Simulation summary

Formula & Symmetry & System & Method & Remark & Three-axis average of the transverse orbital MR at a field-mean free path product of 100 T nm [%] & Three-axis average of the transverse orbital MR at a field-mean free path product of 1000 T nm [%] & Longitudinal orbital magnetoresistance Δρ/ρ at Bℓ = 100 T nm, averaged over three axes [%] & Longitudinal orbital magnetoresistance Δρ/ρ at Bℓ = 1000 T nm, averaged over three axes [%] \\
\hline
bcc Li & - & relaxed using the r2SCAN functional & LAK + Boltzmann transport with a constant mean free path & not checked against measurements & 0.002 & 0.11 & 0.001 & 0.094 \\
γ-Nb4N3 & I4/mmm & r2SCAN structure & HSE06 + Boltzmann transport with a constant mean free path & not checked against measurements & 0.76 & 25 & 0.20 & 4.8 \\
Mo3Ni2N & P4132 & r2SCAN structure & HSE06 + Boltzmann transport with a constant mean free path & not checked against measurements & 2.5 & 80 & 1.8 & 31 \\
LaNiGa$_2$ & Cmmm, #65 & r2SCAN cell and atomic positions, with b > c > a & r2SCAN + SOC + Boltzmann transport with a constant mean free path & not checked against measurements & 2.1 & 54 & 1.2 & 26 \\
Ni$_2$B & I4/mcm, #140 & relaxed using the r2SCAN functional & r2SCAN + Boltzmann transport with a constant mean free path & not checked against measurements & 0.61 & 20 & 0.22 & 8.1 \\
SrPtSn & Pnma & r2SCAN structure, axes b < a < c & LAK + Boltzmann transport with a constant mean free path & not checked against measurements & 2.1 & 50 & 0.92 & 18 \\
Pt$_5$InAs & P4/mmm, #123 & relaxed using the r2SCAN functional & LAK + Boltzmann transport with a constant mean free path & not checked against measurements & 1.5 & 47 & 0.34 & 12 \\
C15 Laves phase BaPd2 & Fd-3m & r2SCAN structure & HSE06 + Boltzmann transport with a constant mean free path & not checked against measurements & 2.2 & 110 & 0.35 & 5.5 \\
Pd3B & Pnma & r2SCAN structure, axes c < a < b & HSE06 + Boltzmann transport with a constant mean free path & not checked against measurements & 2.5 & 44 & 1.3 & 25 \\
Nb$_5$Ga$_4$ & P6$_3$/mcm, #193 & relaxed using the r2SCAN functional & HSE06 + Boltzmann transport with a constant mean free path & not checked against measurements & 4.4 & 70 & 2.1 & 26 \\
SrAg & Pnma, #62 & r2SCAN-optimized geometry with lattice parameters b < c < a & r2SCAN + Boltzmann transport with a constant mean free path & not checked against measurements & 2.9 & 57 & 1.2 & 21 \\
Ni$_2$Ga & P6$_3$/mmc, #194 & relaxed using the r2SCAN functional & r2SCAN + SOC + Boltzmann transport with a constant mean free path & not checked against measurements; the lattice has imaginary phonons at 295 K in one or more functionals & 0.63 & 21 & 0.15 & 4.3 \\
NbRhSi & Pnma, #62 & crystal structure from r2SCAN, cell edges b, a, c in order of increasing length & r2SCAN + SOC + Boltzmann transport with a constant mean free path & not checked against measurements & 2.7 & 99 & 1.1 & 24 \\
Y$_3$Zn$_{11}$ & Immm, #71 & structure optimized with r2SCAN, axes chosen so that c > b > a & r2SCAN + SOC + Boltzmann transport with a constant mean free path & not checked against measurements & 3.6 & 82 & 1.5 & 27 \\
Zr$_2$TlC MAX phase & - & relaxed using the r2SCAN functional & HSE06 + Boltzmann transport with a constant mean free path & not checked against measurements & 2.4 & 48 & 0.41 & 6.5 \\
Pd$_3$Bi$_2$S$_2$ & C2/m, #12 & crystal structure from r²SCAN, lattice constants ordered c < b < a & PBEsol + Boltzmann transport with a constant mean free path & not checked against measurements & 1.7 & 49 & 0.80 & 16 \\
Zr$_5$Sn$_3$Se & P6$_3$/mcm, #193 & relaxed using the r2SCAN functional & PBEsol + Boltzmann transport with a constant mean free path & not checked against measurements & 2.6 & 59 & 1.2 & 23 \\
SrCd$_2$Ga$_2$ & I4/mmm, #139 & relaxed using the r2SCAN functional & r2SCAN + Boltzmann transport with a constant mean free path & not checked against measurements & 0.88 & 29 & 0.30 & 8.8 \\
pyrite-type SiP$_2$ & - & relaxed using the r2SCAN functional & r2SCAN + Boltzmann transport with a constant mean free path & not checked against measurements & 1.7 & 89 & 0.41 & 5.7 \\
MnP-type PdSi & Pnma, #62 & crystal structure from r2SCAN, cell edges b, a, c in order of increasing length & LAK + Boltzmann transport with a constant mean free path & not checked against measurements & 1.4 & 31 & 0.50 & 11 \\
CaPdIn & Pnma, #62 & crystal structure from r2SCAN, cell edges b, a, c in order of increasing length & r2SCAN + SOC + Boltzmann transport with a constant mean free path & not checked against measurements & 4.6 & 88 & 1.6 & 22 \\
LaRuGe$_3$ & I4mm, #107 & relaxed using the r2SCAN functional & r2SCAN + Boltzmann transport with a constant mean free path & not checked against measurements & 0.50 & 25 & 0.15 & 6.5 \\
BaCuSb & P6$_3$/mmc, #194 & relaxed using the r2SCAN functional & r2SCAN + Boltzmann transport with a constant mean free path & not checked against measurements; without dispersion, so weakly bound layers or chains may lie too far apart; its Fermi surface is small, so slight doping could change this greatly; it has a gap, or nearly one, in some functional, so may be no metal & 3.8 & 250 & 0.12 & 1.8 \\
NbGe2 & P6222 & r2SCAN structure & LAK + Boltzmann transport with a constant mean free path & not checked against measurements & 1.2 & 39 & 0.62 & 19 \\
TiPt$_8$ & I4/mmm, #139 & relaxed using the r2SCAN functional & LAK + Boltzmann transport with a constant mean free path & not checked against measurements & 3.1 & 60 & 1.4 & 16 \\
SrPdIn2 & Cmcm & r2SCAN structure, axes a < c < b & LAK + Boltzmann transport with a constant mean free path & not checked against measurements & 2.5 & 47 & 0.75 & 16 \\
Ti$_3$Ni$_4$ & R$\bar{3}$, #148 & relaxed using the r2SCAN functional & PBEsol + Boltzmann transport with a constant mean free path & not checked against measurements & 2.8 & 60 & 1.6 & 29 \\
Mg$_2$Ir$_5$GaB$_2$ & P4/mbm, #127 & relaxed using the r2SCAN functional & HSE06 + Boltzmann transport with a constant mean free path & not checked against measurements & 3.3 & 71 & 2.0 & 36 \\
LaPdCd$_2$ & Cmcm, #63 & r2SCAN cell and atomic positions, with b > c > a & LAK + Boltzmann transport with a constant mean free path & not checked against measurements & 2.6 & 68 & 1.2 & 23 \\
YRu$_2$Si$_2$ & I4/mmm, #139 & relaxed using the r2SCAN functional & HSE06 + Boltzmann transport with a constant mean free path & not checked against measurements & 0.34 & 15 & 0.13 & 6.2 \\
pyrite CuS$_2$ & - & relaxed using the r2SCAN functional & r2SCAN + Boltzmann transport with a constant mean free path & not checked against measurements & 0.62 & 18 & 0.19 & 2.8 \\
ScPdGa & Pnma, #62 & crystal structure from r2SCAN, cell edges b, a, c in order of increasing length & HSE06 + Boltzmann transport with a constant mean free path & not checked against measurements & 2.4 & 50 & 0.97 & 17 \\